Computed values

We ran DFT-r2SCAN on RbNaO4 in #2 and found that its distance to the convex hull is 37 meV atom⁻¹, its crystal binding energy relative to isolated atoms is 3.06 eV atom⁻¹ and its mass density is 2.82 g/cc.
We ran DFT-r2SCAN on Y3W2N6 in I4/mmm and found that its mass density is 8.27 g/cc.
When TaAgCl6 in #148 is calculated with r²SCAN+rVV10, the electron effective mass for density of states calculations is 4.5 m₀, the Nc at 300 K is 2.4e+20 per cm³, the energy difference between the first and second conduction bands is 0.19 eV, the mh is 3.1 m₀, the effective hole mass for density of states calculations is 8.9 m₀ and the effective density of states in the valence band at 300 K is 6.6e+20 per cm³.
We ran DFT-r2SCAN on HfMgO3 in #63 and found that its nearest-neighbour Mg–O distance is 2.03 Å and its nearest-neighbour Hf–O distance is 2.05 Å.
We ran DFT-r2SCAN on SnRuMg in #129 and found that its nearest-neighbour Ru–Sn distance is 2.67 Å and its nearest-neighbour Mg–Ru distance is 2.79 Å.
We ran DFT-r2SCAN on GaAu6Ge in #2 and found that its ε2 at 0.5 eV excluding the intraband (Drude) term is 91, its ε2 at 0.75 eV excluding the intraband (Drude) term is 78, its ε2 at 1 eV excluding the intraband (Drude) term is 64, its ε2 at 1.25 eV excluding the intraband (Drude) term is 44, its ε2 at 1.5 eV excluding the intraband (Drude) term is 33 and its ε2 at 2 eV excluding the intraband (Drude) term is 19.
When Ta2Te3 in #12 is calculated with r²SCAN+rVV10, the g(EF) is 0.32 per eV per atom.
We ran DFT-r2SCAN on In5IrZr in #123 and found that its single-crystal elastic constant C11 is 159 GPa, its single-crystal elastic constant C12 is 56.6 GPa, its single-crystal elastic constant C13 is 75.1 GPa, its single-crystal elastic constant C33 is 145 GPa, its single-crystal elastic constant C44 is 33.3 GPa and its single-crystal elastic constant C66 is 33.0 GPa.